Computed values

| compound | symmetry | method | remark | ΔE_f [eV/atom] | measured |
|---|---|---|---|---|---|
| PbGeSi3 | R3m | MS2 | doubtful: it includes the strain energy of another functional's geometry | 0.34 | - |
| Mg3PtCu2 | P4/mmm | r2SCAN meta-GGA | - | -0.34 | - |
| NiIrBa₂O₆ | Fm3̄m | DFT (PBEsol) | - | -1.70 | - |
| Ga₃B₂P₅ | Imm2 | MS1 | - | -0.30 | - |
| CuNa₅SbAs | R3m | r2SCAN+D3(BJ)+SOC | - | -0.47 | - |
| MoTiCN | P4mm | r2SCAN meta-GGA | - | -0.81 | - |
| HgCdSTe | Pm | MS2 | doubtful: it includes the strain energy of another functional's geometry | -0.29 | - |
| Hg₂Zn₃MgS₅Se | Cm | r2SCAN+rVV10 | - | -0.83 | - |
| BiNbO₄ (bismuth niobate) | Cmc2₁ | DFT (PBEsol) | - | -2.16 | - |
| GaB₃P₃Sb | Cm | HSE06 hybrid DFT | - | -0.15 | - |
| AlGa₂P₂As | Imm2 | HSE06 hybrid DFT | doubtful: it includes the strain energy of another functional's geometry | -0.55 | - |
| BaNa₂SiSe₄ | I4̄2m | PET-OMAD-S+D3(BJ) (machine-learned potential) | - | -1.16 | - |
| BiAgBaS₃ | P2₁/m | DFT-LDA | doubtful: it includes the strain energy of another functional's geometry | -1.11 | - |
| Al₃Ga₃P₂Sb₄ | P3m1 | DFT (PBEsol) | - | -0.14 | - |
| InAgSeS | I2₁2₁2₁ | r2SCAN meta-GGA | - | -0.56 | - |
| In₂La₂Se₅S | Cm | rVV10 | - | -1.19 | - |
| Hg₂Cd₂MgTe₅ | Imm2 | DFT-LDA | - | -0.37 | - |
| Zn₃MgGe₄As₈ | P1 | HSE06 hybrid DFT | - | -0.26 | - |
| L12 Pt₃Hf | Pm3̄m | MS-PBEl | - | -1.16 | Pt3Hf (P63/mmc): formation enthalpy -513 kJ/mol (298 K) |
| CrWTa₄ | P4/mmm | HSE06 hybrid DFT | - | 0.10 | - |
| Lu₄Ca₃O₉ | R32 | r2SCAN+D3(BJ)-ATM | - | -3.56 | - |
| Mg₂SbAsO₆ | Cmcm | MACE-MPA-0 (machine-learned potential) | - | -2.08 | - |
| AlB2-type zirconium diboride | P6/mmm | optB86b-vdW | - | -1.06 | formation enthalpy -326.6 kJ/mol (hexagonal, 298 K) |
| AgTi₃ | P4/mmm | r2SCAN meta-GGA | - | -0.01 | - |